| Crystal | Symmetry | Functional | Mean net atomic charge of Mn from Bader analysis [e] | Mean net atomic charge of Cu from Bader analysis [e] | Mean net atomic charge of Sb from Bader analysis [e] |
|---|---|---|---|---|---|
| hexagonal Mn2Cu3Sb4 | P63/mmc, hexagonal | r2SCAN meta-GGA | 0.50 | 0.01 | -0.25 |